Calculated properties

According to r²SCAN+rVV10, the reaction Ru(tmm)(CO)3 → C7H5O3Ru* + H* (by C-H scission; Ru(tmm)(CO)3 = tricarbonyl(trimethylenemethane)ruthenium) at a full inhibitor layer of butylphosphonic acid (bound by BuPO3H2 → PC4H10O3* + ½ H2; 5.4 per nm²), less one molecule per cell, on bare W(110) (1.48 nm² cell) (remark: an unconfirmed saddle; the reference layer relaxed to a lower form) has a reacting C-H distance at the transition state of 1.74 Å, a reacting H-W distance at the transition state of 1.82 Å and a reacting C-W distance at the transition state of 2.09 Å.